| compound | symmetry | theory | result |
|---|---|---|---|
| L10 PdHg | - | r2SCAN meta-GGA | spin polarisation of the current, negative for the minority spin 0.0 %; lowest plasma frequency of any direction 5.94 eV; highest plasma frequency of any direction 7.97 eV; resistivity times mean free path 12.6 10⁻¹⁶ Ω m²; resistivity times mean free path, along the best axis 9.5 10⁻¹⁶ Ω m²; resistivity times mean free path, along the worst axis 15.0 10⁻¹⁶ Ω m² |
| rhombohedral PbBi₂S₄ | #166 | DFT (PBEsol) | electronic permittivity 13.21; lowest optical vibration at Γ 32 cm⁻¹; highest vibration at Γ, with the longitudinal shift 253 cm⁻¹ |